DFT-HSE06 gives Al substituting for Cd in Na2CdSTe [P3m1] (1 in 9) a calculated largest spacing between adjacent energy levels near the Fermi level of 2.091 eV and a calculated E$_{LUMO}$ − E$_{HOMO}$ of 0.000 eV. DFT-r2SCAN gives LiMgPdSn [F-43m, no. 216] an electronic DOS in a window of about ±0.2 eV centered on the Fermi energy of 0.258 states/eV per atom and a Fermi velocity averaged over the Fermi surface of 10.17 10⁵ m/s. DFT-r2SCAN gives Nb replacing Ti in MgTiPd [P4/nmm, no. 129] (sublattice concentration 1/8) a lattice constant a of 3.167 Å, a length of lattice vector c of 10.08 Å, an average distance from the impurity site to the 14 nearest atoms of 2.949 Å and a relative change in volume per atom of 0.501 %. PET-OMat-S (machine-learned potential) predicts that Hf$_{2}$WTiO$_{8}$ [Cmm2, no. 35] has a lowest zone-centre optic mode frequency (negative when imaginary) of -317.3 1/cm. DFT-r2SCAN predicts that CaAg$_{2}$Zn$_{2}$(100) surface [I4/mmm, no. 139] (4.2 Å thin film) (remark: doubtful) has an electronic DOS in a window of about ±0.2 eV centered on the Fermi energy of 0.455 states/eV per atom. DFT-PBEsol gives neutral antisite Si on the Mn sublattice in Sr$_{2}$MnSi$_{2}$O$_{7}$ [P-42$_{1}$m, no. 113] (supercell size: 48 atoms, reference: pure elements) an E$_{form}$ of 1.08 eV. DFT-HSE06 gives wurtzite indium bismuthide(11-20) surface (9.5 Å thin film) a calculated minimum direct energy gap of 0.839 eV. mBEEF predicts that a neutral vacant Zn site (next to 8 Ag and 6 Zn) in RhAg$_{3}$Zn$_{4}$ [P4/mmm, no. 123] (supercell size: 32 atoms, reference: pure elements) (remark: doubtful: it includes the strain energy of another functional's geometry) has an E$_{form}$ of 0.56 eV.